DFT results

Calculations on In2AlP2As in P3m1 with GGA-PBE yield a Voigt–Reuss–Hill shear modulus of 32.54 GPa, a VRH Young's modulus of 82.97 GPa, an elastic stiffness c11 of 110.5 GPa, an elastic stiffness c12 of 39.22 GPa and an elastic stiffness c13 of 32.94 GPa.

Calculations on In2AlAs2Sb in P3m1 with PET-MAD-S 1.6 (machine-learned potential) yield a Voigt–Reuss–Hill shear modulus of 25.36 GPa, a VRH Young's modulus of 65.81 GPa, an elastic stiffness c11 of 89.28 GPa, an elastic stiffness c12 of 36.55 GPa, an elastic stiffness c13 of 32.45 GPa and an elastic stiffness c33 of 107.6 GPa.

With PET-OMat-S (machine-learned potential), we obtain for Co3Pd3Ni2 in Pmm2 a Voigt–Reuss–Hill shear modulus of 71.35 GPa, a VRH Young's modulus of 185.8 GPa, an isotropic Poisson ratio (VRH) of 0.302, a longitudinal sound velocity vl (polycrystalline) of 4.999 km/s, a transverse acoustic velocity vT in polycrystalline form of 2.663 km/s and a Debye characteristic temperature from elastic data of 380.1 K.

With r²SCAN, we obtain for Sr2HfGeO6 in Fm-3m a Voigt–Reuss–Hill shear modulus of 113.6 GPa, a VRH Young's modulus of 283.6 GPa, an elastic stiffness c11 of 341.3 GPa, an elastic stiffness c12 of 111.4 GPa and an elastic stiffness c44 of 112.7 GPa.

With MACE-MPA-0 (machine-learned potential), we obtain for WMoN2 in P3m1 a Voigt–Reuss–Hill shear modulus of 51.95 GPa, a VRH Young's modulus of 143.6 GPa, an elastic stiffness c11 of 287.9 GPa, an elastic stiffness c12 of 201.0 GPa, an elastic stiffness c13 of 127.1 GPa and an elastic stiffness c33 of 338.8 GPa.

Calculations on InGaAs2 in P3m1 with PET-MAD-S 1.6 (machine-learned potential) yield a Voigt–Reuss–Hill shear modulus of 31.66 GPa, a VRH Young's modulus of 80.38 GPa, an elastic stiffness c11 of 101.0 GPa, an elastic stiffness c12 of 40.69 GPa, an elastic stiffness c13 of 27.87 GPa and an elastic stiffness c33 of 129.2 GPa.

Calculations on WCoNiSi6 in P3m1 with MACE-MPA-0 (machine-learned potential) yield a Voigt–Reuss–Hill shear modulus of 41.59 GPa, a VRH Young's modulus of 114.7 GPa, an elastic stiffness c11 of 188.0 GPa, an elastic stiffness c12 of 129.2 GPa, an elastic stiffness c13 of 140.7 GPa and an elastic stiffness c33 of 252.0 GPa.

With GGA-PBE, we obtain for Cd3HgS3Se in P3m1 a Voigt–Reuss–Hill shear modulus of 15.81 GPa, a VRH Young's modulus of 42.93 GPa, an elastic stiffness c11 of 72.96 GPa, an elastic stiffness c12 of 42.10 GPa, an elastic stiffness c13 of 35.42 GPa and an elastic stiffness c33 of 81.74 GPa.

Calculations on MoPtSi in F-43m (using the MoNiSi cell parameters) with MACE-MPA-0 (machine-learned potential) yield a Voigt–Reuss–Hill shear modulus of 39.55 GPa, a VRH Young's modulus of 114.8 GPa, an elastic stiffness c11 of 442.1 GPa, an elastic stiffness c12 of 366.0 GPa, an elastic stiffness c44 of 40.59 GPa and an isotropic Poisson ratio (VRH) of 0.451.

With PET-OMat-S (machine-learned potential), we obtain for AuPd3Sn4 in C2/m a Voigt–Reuss–Hill shear modulus of 18.21 GPa, a VRH Young's modulus of 51.12 GPa, an isotropic Poisson ratio (VRH) of 0.404, a longitudinal sound velocity vl (polycrystalline) of 3.421 km/s, a transverse acoustic velocity vT in polycrystalline form of 1.376 km/s and a Debye characteristic temperature from elastic data of 167.1 K.

With MACE-MPA-0 (machine-learned potential), we obtain for NbCrCSi in Pmm2 a Voigt–Reuss–Hill shear modulus of 63.75 GPa, a VRH Young's modulus of 174.1 GPa, an isotropic Poisson ratio (VRH) of 0.365, a longitudinal sound velocity vl (polycrystalline) of 6.903 km/s, a transverse acoustic velocity vT in polycrystalline form of 3.180 km/s and a Debye characteristic temperature from elastic data of 463.6 K.

With r²SCAN+SOC, we obtain for rock-salt indium nitride (using the ScN cell parameters) a Voigt–Reuss–Hill shear modulus of 146.3 GPa, a VRH Young's modulus of 375.7 GPa, an elastic stiffness c11 of 482.5 GPa, an elastic stiffness c12 of 193.4 GPa and an elastic stiffness c44 of 147.5 GPa.

Calculations on Nb3ZrO8 in Cmmm with SevenNet-l3i5 (machine-learned potential) yield a Voigt–Reuss–Hill shear modulus of 52.79 GPa, a VRH Young's modulus of 147.8 GPa, an isotropic Poisson ratio (VRH) of 0.400, a longitudinal sound velocity vl (polycrystalline) of 7.049 km/s, a transverse acoustic velocity vT in polycrystalline form of 2.882 km/s and a Debye characteristic temperature from elastic data of 438.9 K.

Calculations on wurtzite SiGe in P63mc with SevenNet-0 (machine-learned potential) yield a Voigt–Reuss–Hill shear modulus of 32.41 GPa, a VRH Young's modulus of 85.29 GPa and a relative energy vs. the Pmm2 polymorph of 11.69 meV atom⁻¹.

Calculations on Mg4S2SeTe in P3m1 with MACE-MPA-0 (machine-learned potential) yield a Voigt–Reuss–Hill shear modulus of 16.23 GPa, a VRH Young's modulus of 43.67 GPa, an elastic stiffness c11 of 70.43 GPa, an elastic stiffness c12 of 37.89 GPa, an elastic stiffness c13 of 32.39 GPa and an elastic stiffness c33 of 77.54 GPa.

With r²SCAN, we obtain for silicon carbide in P-6m2 a Voigt–Reuss–Hill shear modulus of 171.9 GPa, a VRH Young's modulus of 402.9 GPa, an elastic stiffness c11 of 501.2 GPa, an elastic stiffness c12 of 89.13 GPa and an elastic stiffness c13 of 27.81 GPa. Experimentally, SiC (phase not stated) has a Young's modulus of 420 GPa (ceramic). Experimentally, SiC (α (mainly 6H), P63mc) has a shear modulus of 183 GPa (ceramic, pressureless sintered with B, residual graphite, density 3.163 g/cm3, ultrasonic wave speeds).